Calculated properties

crystal  space group  theory  remark  net moment [μB/atom]
alpha-magnesium orthogermanate  -  HSE06 hybrid DFT  -  0.00
rhombohedral ErInTe2  R-3m  r2SCAN meta-GGA  4f moments left out  0.00
tetragonal Li6BeO4  P4_2/nmc  r2SCAN meta-GGA  -  0.00
tetragonal MgHgPb  P4mm  r2SCAN meta-GGA  -  0.00